At the MACE-MPA-0 (machine-learned potential) level, W_Zr in zirconium monosulfide (No. 109) (substitution level 1/18) shows a substitutional energy of 3.41 eV.
According to OFR2, Te_P (site 3 of 4) in ordered InP₀.₅As₀.₅ (No. 156) (substitution level 1/12) (remark: doubtful: it includes the strain energy of another functional's geometry) has a substitutional energy of 0.65 eV.
According to MACE-MPA-0 (machine-learned potential), Mn substituting for Fe in Fe4Pd5 (I4/mmm) (1 in 12) (remark: doubtful: the result may have an error that comes from the set-up or the analysis) has a substitutional energy of -0.07 eV.
According to r²SCAN+SOC, Ga_Al (next to 8 Al and 6 Mo) in Mo₄Al₃ (No. 139) (substitution level 1/15) (remark: doubtful: it includes the strain energy of another functional's geometry) has a substitutional energy of 0.30 eV.
According to DFT (r2SCAN), In_Sb in HfTiSb (No. 129) (substitution level 1/8) has a substitutional energy of 1.14 eV.
According to DFT (LDA), Sb substituting for Te (site 4 of 6) in Ge3Bi2Te6 (Cm) (1 in 18) (remark: doubtful: it includes the strain energy of another functional's geometry) has a substitutional energy of 0.28 eV.
At the hybrid DFT (HSE06) level, S substituting for Se in Ca4SeTe3 (Cmmm) (1 in 4) shows a substitutional energy of 0.02 eV.
According to DFT-PBEsol, Fe_Al (next to 6 Al, 3 Co, 4 Rh and 1 Ru) in RuRh₂Co₂Al₅ (No. 8) (substitution level 1/15) (remark: doubtful: it relaxed to a cell whose proportions differ from the given one's by over 8%) has a substitutional energy of 1.91 eV.
According to DFT (r2SCAN), P_S (site 1 of 5) in CdZn₅S₅Se (No. 8) (substitution level 1/15) has a substitutional energy of 2.56 eV.
According to SevenNet-l3i5 (machine-learned potential), Br substituting for S in MgZnS2 (P-4m2) (under +1.5% of biaxial strain in the (001) plane, 1 in 16) has a substitutional energy of 0.51 eV.
According to WC, Ba_La in LaY₂AlC (No. 10) (substitution level 1/6) (remark: doubtful: it includes the strain energy of another functional's geometry) has a substitutional energy of 1.43 eV.
According to r²SCAN+D3(BJ)-ATM+SOC, Te_Sb (next to 4 Ga) in Ga₅AlAs₄Sb₂ (No. 156) (substitution level 1/8) (remark: doubtful: it includes the strain energy of another functional's geometry) has a substitutional energy of 0.27 eV.